First-principles data

With r2SCAN on HSE06 geometries, we obtain for a Ge dopant on a Si site adjacent to an O dopant on a C site in 4H-carborundum (4H polytype, charge +1, spin 1/2, on the hexagonal site of C and the quasi-cubic site of Si, about Cs symmetry, nucleus: Si with 4 C at 1.87 to 1.89 Å, 2.96 Å from the atom with the most spin, mean of 2 alike) a Voronoi spin population of the atom of 0.024 electrons. Calculations on a Sn dopant on a Hf site adjacent to a Sr dopant on a Hf site in m-hafnium dioxide (charge -1, spin 1/2, about C1 symmetry, nucleus: Sr with 7 O at 2.27 to 2.52 Å, part of the defect, 4.45 Å from the atom with the most spin) with hybrid DFT (HSE06) (remark: this charge is never the stable one) yield a Voronoi spin population of the atom of 0.012 electrons, a s-orbital spin population in the atom's PAW sphere of 0.005 electrons, a site-projected net spin of p character (PAW sphere) of 0.006 electrons, a d contribution to the site's PAW-sphere spin magnetisation of 0.006 electrons and a f-electron spin density integrated over the atomic PAW sphere of 0.001 electrons.